HLE17 gives SnPbSi2S6 (P312) a computed E_g of 0.78 eV.
BEEF-vdW predicts that HfNbRuN3 (P312) has a computed E_g of 0.00 eV.
hybrid DFT (HSE06) gives Sr2OTe (P4/nmm) a computed E_g of 2.84 eV.
r2SCAN+SOC predicts that B2 NiMn (Pm-3m) (uniaxial [001] strain of +4.5%) has a computed E_g of 0.00 eV. Measurements on unstrained NiMn (L1_0, P4/mmm) find a band gap of 0 eV (a metal, no gap).
hybrid DFT (HSE06) gives ScIn3Te6 (R3) a computed E_g of 0.48 eV.
hybrid DFT (HSE06) gives Ga2BP3 (Cmc21) (uniaxial [010] strain of -1.5%) a computed E_g of 1.74 eV.
WC gives ZrMnZn4 (F-43m) a computed E_g of 0.00 eV.
HISS+SOC predicts that ScPtZn (P-62m) has a computed E_g of 0.00 eV.